At the DFT-LDA level, WZ indium arsenide (+2.4% biaxial strain in the (11-20) plane) shows a strain perpendicular to the (11$\bar{2}$0) plane of -1.708 %. According to MACE-MPA-0 (machine-learned potential), Ru$_2$Pt (C2/m) has a volume of 14.4 Å³ per atom. At the rVV10 level, PbZnTe$_2$ (P6$_3$mc) shows a c$_{13}$ of 18.16 GPa, a c$_{33}$ of 59.11 GPa, a c$_{44}$ of 8.02 GPa and a Poisson's ratio (Hill) of 0.336. At the PET-OMat-S+D3(BJ) (machine-learned potential) level, Al$_4$As$_3$P (P$\bar{4}$3m) (remark: without LO-TO splitting) shows a highest Γ-point phonon frequency of 404 1/cm.